First-principles data

crystal; symmetry; case; theory; remark; result
CdYCu; P-62m, #189; -; DFT-r2SCAN; -; volume per atom 20.7 Å³/atom
Ti4GaAlN2; P-6m2, #187; (11-20) surface, 7.4 Å thin film; BEEF-vdW; doubtful: it includes the strain energy of another functional's geometry; surface energy γ 2.23 J/m2
NaLiTe; P4/nmm; (100) surface, 6.7 Å film; r2SCAN+rVV10; -; CBM depth below vacuum 2.71 eV
Co2Sn13; P-1, #2; -; HSEsol; -; DOS near EF (about ±0.4 eV) 0.315 states/eV per atom